1. MgZn2Se2Te (space group Imm2): DFT-LDA (remark: doubtful: it includes the strain energy of another functional's geometry) E_form -0.70 eV per atom
2. hexagonal SrPdP (strontium palladium phosphide) (space group P6̄m2): rMS-RPBEl E_form -0.97 eV per atom
3. rhombohedral Rb₃SbF₆ (space group R3): PET-MAD-S 1.6 (machine-learned potential) E_form -2.82 eV per atom
4. orthorhombic RbH₂I (space group Pmmn): r2SCAN+D3(BJ) E_form -0.94 eV per atom
5. orthorhombic RbAuH₂I₄ (space group I222): vdW-DF3-opt2 E_form -0.56 eV per atom
6. In6AlP5As2 (space group R3m): hybrid DFT (HSE06) (remark: doubtful: it includes the strain energy of another functional's geometry) E_form -0.38 eV per atom
7. monoclinic Cr-Ir compound CrIr₃ (space group P2/m): DFT-LDA (remark: not the ground state; doubtful: it includes the strain energy of another functional's geometry) E_form -0.07 eV per atom
8. Au2ZnIn2Se4S (space group Cm): PET-OMat-S (machine-learned potential) E_form -0.38 eV per atom
9. rhombohedral ordered Cd₀.₅Zn₀.₅Al₂O₄ (space group R3m): DFT (PBEsol) E_form -2.48 eV per atom
10. tetragonal Ru-Cu-Al compound RuCu₂Al₄ (space group I4/mmm): hybrid DFT (HSE06) (remark: doubtful: it includes the strain energy of another functional's geometry) E_form -0.38 eV per atom
11. tetragonal Sc-Au-Ag compound ScAuAg₂ (space group I4/mmm): DFT (PBEsol) E_form -0.41 eV per atom
12. orthorhombic ordered ScSb₀.₂As₀.₈ (space group Immm): DFT (r2SCAN) E_form -1.50 eV per atom
13. chalcopyrite CuBSe₂: WC E_form -0.11 eV per atom
14. monoclinic ordered Al₀.₅Sc₀.₅N (space group C2/m): r2SCAN+SOC E_form -1.67 eV per atom
15. AlLaPt (space group P4/nmm): BLYP (remark: doubtful: it includes the strain energy of another functional's geometry) E_form -1.08 eV per atom
16. Mo2SiGe (space group Amm2): LAK E_form -0.07 eV per atom